When the reaction Ti(N(CH3)2)2NCl* → Ti(N(CH3)2)2Cl* + N* on N/Ti-terminated TiN(100) is calculated with optB88-vdW//rev-vdW-DF2 (remark: this method puts whole depositions too far uphill), the energy of reaction with all species adsorbed separately is 2.86 eV.

When a Cu atom occupying a Ti lattice site (Cu_Ti) in anatase titanium(IV) oxide (minimum-energy configuration at every charge state) is calculated with DD-r2SCAN (remark: the supercell may bias an open shell's anisotropy; not checked against measurements), the minimum principal component of the elastic dipole tensor, charge state -1, Fermi level at the valence band maximum (positive for expansion) is -3.1 eV, the intermediate principal value of the elastic dipole tensor (positive = expansive) for charge state -1, Fermi level at the VBM is 0.9 eV and the P_max(q = -1, EF = E_VBM), largest eigenvalue of the elastic dipole tensor (positive = expansion) is 0.9 eV.